First-principles data

HSE06 predicts that spinel V₂MgO₄ in Fd3̄m (-0.8% uniaxial strain parallel to [001]) (remark: not the ground state) has a magnetic moment of 0.57 μB per atom. PBEsol gives Co₆TiZr₂Sc₃ in Cmmm a magnetic moment of 0.23 μB per atom. r²SCAN predicts that ordered Ni₅Sn₀.₅Ge₀.₅ in C2/m (remark: doubtful: the cells may be in different spin or electronic states, so their differences needn't come from the stated change) has a magnetic moment of 0.36 μB per atom. PBEsol predicts that manganese aluminum boride MAB phase in Cmmm ((001) biaxial strain, ε = +2%) has a magnetic moment of 0.17 μB per atom.